| Compound | Symmetry | System | Method | Remark | Result |
|---|---|---|---|---|---|
| the reaction Al(CH3)3* + CuCl* → Al(CH3)3Cl* + Cu* on Al/Cu-terminated η2-CuAl(001) (axes b < c < a) | - | - | harmonic transition-state theory on rev-vdW-DF2 | this method missed its lab check on barriers; only an estimate, as no saddle converged; further bonds break past the saddle | log10 of the forward rate constant in s⁻¹ (200 °C, per site at unit coverages) 5.6; log10 of the forward rate constant in s⁻¹ (300 °C, per site at unit coverages) 7.0; log10 of the forward rate constant in s⁻¹ (400 °C, per site at unit coverages) 7.9; log10 of the backward rate constant in s⁻¹ (300 °C, per site at unit coverages) 10.6 |
| the reaction Pt(CH3)2(cod)* → Pt(CH3)2* + cod* on Pt(111) | - | cod: 1,5-cyclooctadiene | harmonic transition-state theory on r2SCAN+rVV10//rev-vdW-DF2 | the same calculation in rev-vdW-DF2 missed its lab check on barriers; it probably has a faster way to split; no saddle, and the path may rise further | log10 of the forward rate constant in s⁻¹ (200 °C) 10.5; log10 of the forward rate constant in s⁻¹ (300 °C) 11.2; log10 of the forward rate constant in s⁻¹ (400 °C) 11.7; log10 of the backward rate constant in s⁻¹ (300 °C, per site at unit coverages) 3.8; log10 of the reaction probability per collision from the gas (300 °C) 0.0 |
| monoclinic ZrO$_2$ | #14 | Ca-for-Zr substitution neighboring an interstitial H atom, charge -1, atom: O with 1 H at 0.99 Å, 2 Zr at 2.11 to 2.25 Å and 1 Ca at 2.31 Å, 1.0 Å from the defect | r2SCAN meta-GGA | - | Bader charge of O (ground state) -1.37 e; change in the Bader charge of O (from the perfect crystal) -0.07 e |
| h-BN | - | N-on-B antisite defect neighboring a N-on-B antisite defect, at the measured lattice, charge -1, spin 1/2, about C1 symmetry, nucleus: B with 3 N at 1.43 to 1.45 Å, 2.43 Å from the atom with the most spin | HSE06 hybrid DFT | a lower, rearranged state exists; in a test radical the isotropic part was over 25% off the all-electron value | principal ¹¹B hyperfine value (smallest in size) 14.5 MHz; principal ¹¹B hyperfine value (middle in size) 15.5 MHz; principal ¹¹B hyperfine value (largest in size) 21.3 MHz; core-polarization part of the isotropic ¹¹B hyperfine coupling -1.06 MHz |
| a-InGaZnO (In:Ga:Zn = 1:3:6) | - | O atom (bonded to 1 Ga and 3 Zn; 3.66 Å from the defect) at an O vacancy (charge +2; the missing O was bonded to 1 Ga and 3 Zn; nearest metals Zn at 2.2 Å, Ga at 2.3 Å, Zn at 2.5 Å, Zn at 2.6 Å and Ga at 3.1 Å) | HSE06 on r2SCAN geometries | such values missed their lab check; a learned potential made the glass; includes a lasting rearrangement of the glass; the sign means little, as η is near 1 | quadrupole coupling C_Q of ¹⁷O -2.78 MHz |
| bixbyite La$_2$O$_3$ | - | interstitial Ta atom | r2SCAN with HSE06 band edges | a lower state may be missing; an unsure finite-size correction; a charge may not be stable | zero phonon line (hole capture at charge +4) 3.11 eV; relaxation energy (hole capture at charge +4) 1.03 eV; mean phonon energy (hole capture at charge +4) 58 meV; lower bound on the Huang Rhys factor (hole capture at charge +4) 17.9; classical barrier to nonradiative capture (hole capture at charge +4) 1.05 eV; emission width at 300 K (hole capture at charge +4) 0.64 eV |
| amorphous In-Ga mixed oxide with a molar In-to-Ga ratio of 1:5 | - | Ga atom (neighbours O at 1.78, 1.84, 1.88 and 1.95 Å; nearest metal Ga at 2.76 Å; 2.45 Å from the defect) at an O vacancy (charge +2; the missing O was bonded to 1 In and 2 Ga; nearest metals Ga at 2.1 Å, Ga at 2.4 Å, In at 2.5 Å, Ga at 3.6 Å and Ga at 3.6 Å) | r2SCAN ΔSCF | not checked against measurements; a learned potential made the glass; includes a lasting rearrangement of the glass; without the cell's charged background, about 0.2 eV higher per unit of positive charge | core-level Ga 2p binding-energy shift (relative to its element's mean in the defect-free film) 0.59 eV |
| mixed OH- and H-terminated Ge(100)-(2×1), one of each on every dimer, OH all on one side of the dimer row | - | reaction O-H* + InMe3 → O-InMe2* + CH4 (first ligand exchange), lateral cell area of 1.28 nm² | transition-state theory on rev-vdW-DF2//r2SCAN+rVV10 | r2SCAN+rVV10 missed its lab check on barriers | log10 of the rate constant of crossing the barrier in s⁻¹ (from the adsorbed state, 300 °C) 7.5; log10 of the rate constant of crossing the barrier in s⁻¹ (from the adsorbed state, 400 °C) 8.4 |
| bare Rh(111) following fluorine adsorption, 1.3 × 10¹⁴ cm⁻² F added | - | A = 0.75 nm² per surface cell | r2SCAN+rVV10 | its electronic state is in doubt; r2SCAN+rVV10's magnetism here may be an artefact | mean Bader charge (added F bonded to 3 Rh, in an fcc hollow) -0.64 e; mean F-Rh bond length (added F bonded to 3 Rh, in an fcc hollow) 2.222 Å |
| atomic I on Cp-precovered Ru(0001) (1.9 Cp/nm²) | - | lateral cell area: 1.59 nm² | RPBE//rev-vdW-DF2 | the same calculation in rev-vdW-DF2 missed its lab check on clean surfaces | adsorption energy (negative if bound) -2.78 eV |
| oxidative attack by aqueous H$_2$SO$_5$ on the Ge–H bond of the Ge model cluster Ge(GeH$_3$)$_3$-H | - | 3 more explicit waters, c(etchant) = 1 mol/L, etchant preassembled, oxidation in one step | LC-ωPBE-D3(BJ)/SMD//B3LYP-D4 | this method missed its lab check; the change with temperature is unreliable; B3LYP-D4 and ωB97M-V disagree, so the saddle may be misplaced; ωB97M-V's barriers for Ge and SiGe are far above those from measured etch rates | log10 of the Eyring rate per bond in s⁻¹ (80 °C, 1 mol/L of preassociated etchant) -7.2; log10 of the Eyring rate per bond in s⁻¹ (130 °C, 1 mol/L of preassociated etchant) -5.8 |
| SiO$_2$(101) (α-cristobalite, 4.9 single silanols/nm²) | - | reaction O-GaEt2* + N2O → O-GaEt(OEt)* + N2 (oxidant's insertion; following O-H* + GaEt3 → O-GaEt2* + C2H6; the grafted Ga is bonded to one O and one OH of the surface), lateral cell size 1.63 nm² | transition-state theory on HSE06-D3(BJ)//r2SCAN+rVV10 with a ωB97M-V cluster correction | not checked against measurements | log10 of the rate of crossing the barrier in s⁻¹ (from the gas at 1 Torr, per free site, 100 °C) -22.5; log10 of the rate of crossing the barrier in s⁻¹ (from the gas at 1 Torr, per free site, 200 °C) -17.0; log10 of the rate of crossing the barrier in s⁻¹ (from the gas at 1 Torr, per free site, 300 °C) -13.4; log10 of the rate of crossing the barrier in s⁻¹ (from the gas at 1 Torr, per free site, 400 °C) -10.8; log10 of the rate constant of crossing the barrier in s⁻¹ (from the adsorbed state, 100 °C) -15.8; log10 of the rate constant of crossing the barrier in s⁻¹ (from the adsorbed state, 200 °C) -9.8 |
| ferroelectric orthorhombic HfO$_2$ | - | C-for-O substitution neighboring a C-for-O substitution, charge +4, at a 4-fold site of O, C1 symmetry, local vibrational mode: the 2nd highest of 4 | HSE06 at r2SCAN's lattice | its lab check passed, but had no case like this | harmonic wavenumber 1164 cm-1 |
| a regular Si-O bond near the interface of monoclinic HfO2(001) on amorphous SiO2 | - | 0.6 Å into the amorphous SiO2 from interface 1, total charge 0, reaction: Si-O + HF → Si-F + H-O | HISS | one path at one site in one model; the bonds that change differ from those named; an end point may not be fully relaxed; not checked against measurements | forward barrier 1.88 eV; reverse barrier 1.12 eV; reaction energy (final less initial state) 0.77 eV |
| wurtzite Zn$_{0.67}$Mg$_{0.33}$O(0001) film sandwiched between Al-terminated RuAl(001) electrodes under short-circuit conditions | - | 8 cation planes thick, ordered alloy with zigzag chains of the rarer cation, CsCl-type RuAl strained to fit the film, abrupt single-domain model, at the interface that the polarization points toward | r2SCAN+rVV10 | not checked against measurements; the electrode is strained by up to 5.9%; the film reconstructed here | areal density of contacts from the film's Mg to the electrode's Al 4.9 per nm²; shortest length of contacts from the film's Mg to the electrode's Al 2.98 Å; mean length of contacts from the film's Mg to the electrode's Al 3.06 Å |
| unfunctionalized TiN(100) | - | ordered monolayer of the phosphonic acid C7H9O3P (R-PO(OH)2 → RPO3H* + ½ H2, R = benzyl), coverage 3.74 molecules nm⁻², 1 per surface cell | BEEF-vdW on rev-vdW-DF2 geometries | this kind of calculation missed its lab check; such changes were mostly too negative | change in work function on coating 0.66 eV |
| H interstitial near the interface of pseudomorphic Al$_{0.5}$Ga$_{0.5}$N with GaN(0001) | - | 2.7 Å from interface 1 on the GaN side, Ga-polar GaN(0001)/Al$_{0.5}$Ga$_{0.5}$N, bound to 1 N in the +1 charge state and 3 Ga in the -1 state | HSE06 hybrid DFT | one site in one model; a metastable level; its depth differs with its charge; this method missed its lab check | transition level above valence band of GaN (0/-1) 1.99 eV; transition level below conduction band of GaN (0/-1) 1.22 eV; transition level above valence band of Al0.5Ga0.5N (0/-1) 2.40 eV; transition level below conduction band of Al0.5Ga0.5N (0/-1) 1.75 eV |
| OH-terminated β-Ga$_2$O$_3$(010) with 5.8 terminal OH/nm² plus 5.8 bridging OH/nm² | - | reaction O-H* + O-Sn(NMe2)3* → (O)2Sn(NMe2)2* + HNMe2 (later ligand exchange; following O-H* + Sn(NMe2)4 → O-Sn(NMe2)3* + HNMe2; the grafted Sn is bonded to one O and one OH of the surface), lateral cell area of 1.37 nm² | ωB97M-V//r2SCAN+rVV10 | r2SCAN+rVV10 missed its lab check on barriers; a higher saddle may lie on the way; the path ends above the lowest product, and the step's own rise may be far lower | overall barrier (largest rise from any state to a later one, desorption included) 1.71 eV |
| 4H-SiC (P63mc) with In on 0.781% of the Si sites (3.8×10²⁰ cm⁻³) | - | periodic array of neutral dopants, site beside 4 C (hexagonal), at the undoped r2SCAN lattice, site symmetry 3m, no spin-orbit coupling | r2SCAN meta-GGA | not checked against measurements | calculated band gap of the undoped host 2.605 eV |
| a-InGaZnO (In:Ga:Zn = 3:2:1) | - | O atom (bonded to 2 In, 1 Ga and 1 Zn; to 1 In, 1 Ga and 1 Zn without the defect; 3.67 Å from the defect) at interstitial H (charge +1; as a hydroxyl; nearest metals Ga at 2.5 Å, In at 2.7 Å, Zn at 2.8 Å, Ga at 3.1 Å and In at 3.1 Å) | r2SCAN meta-GGA | not checked against measurements; a learned potential made the glass; includes a lasting rearrangement of the glass; without the cell's charged background, about 0.2 eV higher per unit of positive charge; with the core hole its sign may differ | initial-state O 1s binding-energy shift (relative to its element's mean in the defect-free film) 0.40 eV; initial-state O 1s binding-energy shift (relative to the same atom without the defect) 0.90 eV |
| clean Si(100)-p(2×2) with buckled dimers | - | Si atom (bonded to 2 H and 2 N, and to Si of the surface) of intact adsorbed SiH2(NEt2)2, θ = 0.42 nm⁻² | PBEsol ΔSCF on r2SCAN+rVV10 geometries | its lab check passed, but had no case like this; partly dissociated, with a bond stretched by over 18%; at best metastable, as a reacted form is lower | core-level Si 2p3/2 binding energy (from the vacuum level of the adsorbate-free surface, calibrated to one measured line) 105.34 eV; core-level Si 2p3/2 binding-energy shift (relative to the substrate's own line) 1.00 eV |
| a-InGaZnO (In:Ga:Zn = 2:1:3) | - | Zn atom (neighbours O at 1.96, 2.04, 2.04 and 2.05 Å; nearest metal In at 3.07 Å; 2.5 Å from the defect) at interstitial H (charge +1; as a hydroxyl; nearest metals Zn at 2.5 Å, Zn at 2.5 Å, Zn at 2.6 Å, In at 2.7 Å and In at 3.2 Å) | r2SCAN meta-GGA | such values missed their lab check; a learned potential made the glass; includes a lasting rearrangement of the glass | quadrupole coupling C_Q of ⁶⁷Zn -15.4 MHz; field-gradient asymmetry η 0.53 |
| ZrSiO$_4$ | #141 | Zn-for-Si substitution | DD-RSH-CAM | - | transition level above valence band (-1/-2) 2.68 eV; transition level below conduction band (-1/-2) 5.32 eV |
| RuAl | Pm-3m | Nb on Al's site | optB86b-vdW on r2SCAN geometries | not checked against measurements | solution energy (against bulk Nb and bulk Al) -0.14 eV |
| oxygen-vacancy–nitrogen complex near the interface of Al$_2$O$_3$-capped In$_{0.5}$Ga$_{0.5}$As(110) | - | distance to interface 1: 0.3 Å, in the a-Al$_2$O$_3$ that adjoins the (110)-oriented top surface of In$_{0.5}$Ga$_{0.5}$As there | HSE06 hybrid DFT | one site in one model; this method missed its lab check | isotropic As-75 hyperfine coupling of the atom with the most spin (charge state 0) 194.2 MHz |
| CuAu-I ordered InGaAs2 | P-4m2 | interstitial H next to interstitial H, In and Ga in alternate (001) planes (the real alloy is mostly random), charge 0, Cs symmetry, local vibrational mode: the highest of 4, mainly a stretch of H-H | RPBE at r2SCAN's lattice | - | harmonic wavenumber (64-site cell, one k-point) 4045 cm-1 |
| t-Hf$_{0.5}$Zr$_{0.5}$O$_2$ (space group P42/nmc) co-doped with 6.25% La and 6.25% Gd on cation sites plus 3.12% compensating V_O per O site | - | zero pressure, one Hf$_{14}$Zr$_{14}$La$_2$Gd$_2$O$_{62}$ SQS | DFT (PBEsol) | not checked against measurements; the tetragonal cell is distorted, and is tetragonal only on average | mean optical permittivity 5.27 |
| a-Ta$_2$O$_5$ functionalized with OH at 4.7 groups/nm² | - | C atom (in C6H19N3OTa; bonded to 3 H and N; one of 6 alike) of the adsorbed product of the step O-Ta(NMe2)4* + H2O → O-Ta(NMe2)3(OH)* + HNMe2 (earlier: Ta(NMe2)5 binds at O-H and loses NMe2 as HNMe2), θ = 0.79 nm⁻² | r2SCAN on r2SCAN+rVV10 geometries | one small patch, and a learned potential made the glass; the surface is metastable, as it has a lower form; the product may have lower forms | Bader charge of C (ground state) 0.31 e; Bader charge of C (with the core hole, counting its charge) -0.78 e; adsorbate's gain of Bader electrons with the core hole (which overstates the charge transfer) 0.11; range of the initial-state C 1s shifts over the like atoms (highest less lowest) 0.52 eV |
| aniline adsorbed on fluorinated bixbyite Y2O3(111), with 9.3 F per nm² | - | adsorbed without dissociation, 0.52/nm² | r2SCAN+rVV10 | not checked against measurements; one of several forms of this termination | adsorption energy (negative if bound) -1.13 eV |
| Al$_7$BN$_8$ | #8 | Fe-for-Al substitution, ordered compound, not a random alloy, Wyckoff site 4b, 4 × N at d$_{avg}$ = 1.90 Å | HSE06 hybrid DFT | this method missed its lab check on levels | zero phonon line (hole capture at charge -1) 2.92 eV; relaxation energy (hole capture at charge -1) 0.69 eV; mean phonon energy (hole capture at charge -1) 89 meV; lower bound on the Huang Rhys factor (hole capture at charge -1) 7.7; classical barrier to nonradiative capture (hole capture at charge -1) 1.81 eV; emission peak if radiative (hole capture at charge -1) 2.23 eV |
| 5-layer MoSe$_2$ stack with AbA CaC AbA BcB CaC stacking | - | site order: bottom to top, uppercase = anion | rev-vdW-DF2 with spin-orbit coupling | not checked against measurements | mean electrostatic potential at layer 2's atoms minus layer 1's (from the bottom) 61.0 mV; mean electrostatic potential at layer 3's atoms minus layer 2's (from the bottom) -52.5 mV; mean electrostatic potential at layer 4's atoms minus layer 3's (from the bottom) -54.7 mV; mean electrostatic potential at layer 5's atoms minus layer 4's (from the bottom) -63.1 mV |
| GaP | - | P self-interstitial, spin magnetic moments of 0 and 1 μB in charge states +1 and 0, respectively, metastable in charge state 0 | r2SCAN meta-GGA | the carrier changes its orbital on the way; from an extrapolated curve; such barriers missed their lab check, and real ones can be far lower | classical capture barrier from the configuration-coordinate curves (electron capture at charge +1) 0.06 eV |